Computed values

Within DFT (PBEsol), intermetallic ScHfRe3Al (space group P63mc) is found to have a net spin moment of 0.00 μB/atom.
the neodymium tantalum oxide NdTaO4 (space group I-4) was studied in r2SCAN meta-GGA (remark: 4f moments left out), where its net spin moment equals 0.00 μB/atom.
Ca4Al6O13 (space group I-43m) was studied in r2SCAN+rVV10, where its net spin moment equals 0.00 μB/atom.
Within r2SCAN meta-GGA, the yttrium silicide Y2Si3 (space group Cmcm) is found to have a net spin moment of 0.00 μB/atom.
Within r2SCAN meta-GGA, NaPdVO4 (space group P4122) is found to have a net spin moment of 0.00 μB/atom.
antiperovskite CdNi3N was studied in r2SCAN meta-GGA, where its net spin moment equals 0.00 μB/atom.
Within r2SCAN meta-GGA, the lead chromium tin oxide Pb7Cr8SnO32 (space group P1) is found to have a net spin moment of 0.00 μB/atom.
Within HSE06 hybrid DFT, IrAl16Ga7In8O48 (space group P1) is found to have a net spin moment of 0.00 μB/atom.